First-principles data

compound & space group & functional & result \\
\hline
MoPdVW & P4/nmm & DFT (r2SCAN) & mean density of states in a window of roughly ±0.4 eV centred on E$_F$ 0.683 states/eV per atom; ΔE vs. I4mm order 45.78 meV/atom \\
Ba$_4$O$_{12}$Ru$_2$TaZr & R$\bar{3}$m & r2SCAN+D3(BJ) & mean density of states in a window of roughly ±0.4 eV centred on E$_F$ 0.225 states/eV per atom; DOS spin polarization near E$_F$ -99.10 %; largest local spin magnetic moment μ$_{spin}$ 0.949 Bohr magnetons \\